Calculated properties

HSE06 gives BaIn3Mg (I-4m2, no. 119) a D(E) averaged from about 0.2 eV below to about 0.2 eV above EF of 0.270 states/eV per atom.
r²SCAN predicts that In4NiPd (P4/mmm, no. 123) has a D(E) averaged from about 0.2 eV below to about 0.2 eV above EF of 0.433 states/eV per atom.
PBEsol gives HfN2Ti3Zr4 (Fmmm, no. 69) a D(E) averaged from about 0.2 eV below to about 0.2 eV above EF of 0.920 states/eV per atom.
HSE06 gives Mo2NbSi6 (C222, no. 21) ((001) plane strained biaxially by +1%) a D(E) averaged from about 0.2 eV below to about 0.2 eV above EF of 0.220 states/eV per atom, a strain energy Es of 3.676 meV atom⁻¹ and a mean in-plane stress σ∥ (positive = tensile) of 4.284 GPa.
vdW-DF-cx gives NaAu (Cmcm) a D(E) averaged from about 0.2 eV below to about 0.2 eV above EF of 0.252 states/eV per atom and a mean Fermi velocity ⟨vF⟩ of 10.72 10⁵ m/s.
r²SCAN+SOC gives Nb3Au (Pm-3n) (+1% biaxial strain in the (110) plane) a D(E) averaged from about 0.2 eV below to about 0.2 eV above EF of 1.397 states/eV per atom, a strain energy Es of 2.894 meV atom⁻¹ and a mean in-plane stress σ∥ (positive = tensile) of 2.637 GPa.
HSE06 predicts that Ca2Mg3Y (P4/mmm, no. 123) has a D(E) averaged from about 0.2 eV below to about 0.2 eV above EF of 0.768 states/eV per atom.
PBEsol predicts that CN3V4 (Pmm2, no. 25) has a D(E) averaged from about 0.2 eV below to about 0.2 eV above EF of 0.573 states/eV per atom, a VRH shear modulus G of 242.2 GPa, a VRH-averaged elastic modulus E of 589.0 GPa, a ν (Hill average) of 0.216, a longitudinal sound velocity vl (polycrystalline) of 10.30 km/s and a transverse acoustic velocity vT in polycrystalline form of 6.199 km/s.
optPBE-vdW gives AuV (Pmma, no. 51) a D(E) averaged from about 0.2 eV below to about 0.2 eV above EF of 1.119 states/eV per atom and a mean Fermi velocity ⟨vF⟩ of 2.490 10⁵ m/s.
r²SCAN+D3(BJ) predicts that gray arsenic (R-3m, no. 166) (-1% strain applied along the [11-20] axis) has a D(E) averaged from about 0.2 eV below to about 0.2 eV above EF of 0.078 states/eV per atom, a strain energy Es of 0.611 meV atom⁻¹ and a σ_uniaxial (tensile > 0) of -0.914 GPa.
r²SCAN gives C54 TiGe2 (Fddd) (-1.5% uniaxial strain along [001], other dimensions held) a D(E) averaged from about 0.2 eV below to about 0.2 eV above EF of 0.318 states/eV per atom, a strain energy Es of 3.753 meV atom⁻¹ and a σ_uniaxial (tensile > 0) of -5.397 GPa.
HSE06 gives PdV5 (Cmmm, no. 65) (at p = 1.5 GPa) a D(E) averaged from about 0.2 eV below to about 0.2 eV above EF of 0.594 states/eV per atom.
HSE06 gives Sc2RhPd (Fm-3m) a D(E) averaged from about 0.2 eV below to about 0.2 eV above EF of 0.472 states/eV per atom and a mean Fermi velocity ⟨vF⟩ of 6.923 10⁵ m/s.
r²SCAN predicts that GeSiSn2 (Pmm2, no. 25) (-2.25% strain applied along the [010] axis) has a D(E) averaged from about 0.2 eV below to about 0.2 eV above EF of 0.041 states/eV per atom, a strain energy Es of 4.657 meV atom⁻¹ and a σ_uniaxial (tensile > 0) of -2.296 GPa.
r²SCAN+rVV10 gives Br6MoNa2 (R-3, no. 148) (-1.5% strain applied along the [11-20] axis) a D(E) averaged from about 0.2 eV below to about 0.2 eV above EF of 0.352 states/eV per atom, an electron spin polarization in an energy window around EF of 100 %, a largest local magnetic moment (spin contribution) of 1.675 μB, a strain energy Es of 0.531 meV atom⁻¹ and a σ_uniaxial (tensile > 0) of -0.355 GPa.
LDA predicts that Al5Co4Pt (P4/mmm, no. 123) has a D(E) averaged from about 0.2 eV below to about 0.2 eV above EF of 0.362 states/eV per atom.
LDA (VWN) predicts that BaCuTe2 (I-4m2) has a D(E) averaged from about 0.2 eV below to about 0.2 eV above EF of 0.555 states/eV per atom and a mean Fermi velocity ⟨vF⟩ of 3.883 10⁵ m/s.
r²SCAN predicts that BaRuRhP2 (I-4m2) has a D(E) averaged from about 0.2 eV below to about 0.2 eV above EF of 0.331 states/eV per atom, a direction-averaged ωp of 3.473 eV, an intraband plasma frequency ωp (E ∥ ab) of 3.982 eV, a c-axis Drude plasma frequency of 2.113 eV, an orientation-averaged ρλ product of 23.88 10⁻¹⁶ Ω m² and a basal-plane resistivity scaling figure of merit (ρ0λ) of 18.10 10⁻¹⁶ Ω m².
WC predicts that CdO (Fm-3m) (-1.6% biaxial strain in the (001) plane) has a D(E) averaged from about 0.2 eV below to about 0.2 eV above EF of 0.152 states/eV per atom and a mean Fermi velocity ⟨vF⟩ of 2.380 10⁵ m/s.
r²SCAN+SOC gives TiWCAs (P63mc) a D(E) averaged from about 0.2 eV below to about 0.2 eV above EF of 0.402 states/eV per atom.
HSE06 predicts that CGe5Sn2 (Cmm2, no. 35) ((100) plane strained biaxially by +1.6%) has a D(E) averaged from about 0.2 eV below to about 0.2 eV above EF of 0.085 states/eV per atom, a strain energy Es of 5.643 meV atom⁻¹ and a mean in-plane stress σ∥ (positive = tensile) of 2.481 GPa.
HISS gives Ti3RePd2 (P4/mmm) (on the lattice of Ti3ReNi2) a D(E) averaged from about 0.2 eV below to about 0.2 eV above EF of 0.620 states/eV per atom.
LDA+SOC gives Cu3Ir (I4/mmm, no. 139) a D(E) averaged from about 0.2 eV below to about 0.2 eV above EF of 0.668 states/eV per atom and a mean Fermi velocity ⟨vF⟩ of 2.362 10⁵ m/s.
rev-vdW-DF2 gives Au3Cu2 (Immm, no. 71) a D(E) averaged from about 0.2 eV below to about 0.2 eV above EF of 0.272 states/eV per atom.
vdW-DF2 gives RhRu7 (P-6m2, no. 187) a D(E) averaged from about 0.2 eV below to about 0.2 eV above EF of 1.017 states/eV per atom.
LDA gives Si2Sn3 (Imm2, no. 44) (+1% strain applied along the [010] axis) a D(E) averaged from about 0.2 eV below to about 0.2 eV above EF of 0.073 states/eV per atom.
r²SCAN+D3(BJ)-ATM+SOC predicts that AlCdPt2 (P4/mmm, no. 123) has a D(E) averaged from about 0.2 eV below to about 0.2 eV above EF of 0.280 states/eV per atom.
SCAN gives NbIr (P4/mmm) (-0.5% uniaxial strain along [100]) a D(E) averaged from about 0.2 eV below to about 0.2 eV above EF of 0.768 states/eV per atom and a mean Fermi velocity ⟨vF⟩ of 6.394 10⁵ m/s.
AM05 gives Ag2Al2CuPt (C2, no. 5) a D(E) averaged from about 0.2 eV below to about 0.2 eV above EF of 0.310 states/eV per atom.
HISS+SOC gives GePdTe (Pmn21, no. 31) a D(E) averaged from about 0.2 eV below to about 0.2 eV above EF of 0.242 states/eV per atom.
r²SCAN predicts that AsSc2 (P4/nmm, no. 129) has a D(E) averaged from about 0.2 eV below to about 0.2 eV above EF of 0.756 states/eV per atom, a direction-averaged ωp of 3.059 eV, an intraband plasma frequency ωp (E ∥ ab) of 3.632 eV, a c-axis Drude plasma frequency of 1.296 eV, an orientation-averaged ρλ product of 17.23 10⁻¹⁶ Ω m² and a basal-plane resistivity scaling figure of merit (ρ0λ) of 12.26 10⁻¹⁶ Ω m².
r²SCAN gives CuHfNi4 (F-43m, no. 216) a D(E) averaged from about 0.2 eV below to about 0.2 eV above EF of 0.581 states/eV per atom, a direction-averaged ωp of 3.905 eV and an orientation-averaged ρλ product of 11.67 10⁻¹⁶ Ω m².